DFT results

At the rVV10+SOC level, a 2D slab of orthorhombic NpI3 [Cmcm] (3 layers) shows a net magnetic moment of 0.94 μB per atom.
According to HISS, monoclinic CrSrBaO4(010) surface [P21/m] (5.8 Å film) has a net magnetic moment of 0.29 μB per atom.
At the HSE06 level, the (11-20) surface of CsNiBr3 [P63/mmc] (7.4 Å film) shows a net magnetic moment of 0.40 μB per atom.
At the PBEsol level, orthorhombic Gd2B3C2(100) surface [Cmmm] (8.5 Å film) shows a net magnetic moment of 2.06 μB per atom.